Ba2BiScO5 [No. 107]
functional: mBJ
calculated Tran–Blaha modified Becke–Johnson (TB-mBJ) electronic band gap: 3.55 eV

CaSmCoO4 [No. 107]
functional: mBJ
remark: 4f levels left out
calculated Tran–Blaha modified Becke–Johnson (TB-mBJ) electronic band gap: 2.63 eV